Simulation summary

formula	space group	system	functional	result	measured
rhombohedral Li2CaHf2N4	No. 166	-	hybrid DFT (HSE06)	calculated Eg^dir 2.94 eV; calculated fundamental gap including spin–orbit effects 2.00 eV	-
tetragonal SiC3	No. 122	-	hybrid DFT (HSE06)	calculated Eg^dir 2.34 eV	-
orthorhombic TlAuS2	No. 47	-	hybrid DFT (HSE06)	calculated Eg^dir 1.13 eV; ρ_calc 7.30 g/cm³	-
monoclinic BiMgO(PO4)	No. 14	-	hybrid DFT (HSE06)	calculated Eg^dir 5.47 eV; calculated fundamental gap including spin–orbit effects 4.77 eV	-
orthorhombic Li2Ga2TiGeO8	No. 17	-	hybrid DFT (HSE06)	calculated Eg^dir 4.76 eV; calculated fundamental gap including spin–orbit effects 4.76 eV	-
triclinic Li2Mo3S4	No. 1	-	hybrid DFT (HSE06)	calculated Eg^dir 2.29 eV; calculated fundamental gap including spin–orbit effects 2.16 eV	-
tetragonal BaSrHf2O6	No. 123	-	hybrid DFT (HSE06)	calculated Eg^dir 5.50 eV; calculated fundamental gap including spin–orbit effects 5.18 eV	-
trigonal Ca6Sc2O9	No. 162	-	hybrid DFT (HSE06)	calculated Eg^dir 5.67 eV	-
hexagonal La3MnAlS7	No. 173	-	hybrid DFT (HSE06)	calculated Eg^dir 3.11 eV	-
monoclinic Cu2In2SiS6	No. 9	-	hybrid DFT (HSE06)	calculated Eg^dir 1.81 eV; calculated fundamental gap including spin–orbit effects 1.80 eV; ρ_calc 4.11 g/cm³; decomposition energy (negative if stable) 46 meV per atom	Cu2In2SiS6 (monoclinic): density 4.2342 g/cm³ (X-ray density)
hexagonal RbScO2	No. 194	-	hybrid DFT (HSE06)	calculated Eg^dir 5.55 eV; calculated fundamental gap including spin–orbit effects 5.08 eV; ρ_calc 4.61 g/cm³; decomposition energy (negative if stable) 15 meV per atom	-
triclinic Zn2V2O7	No. 2	spin-paired calculation	r2SCAN+rVV10	calculated Eg^dir 2.97 eV	-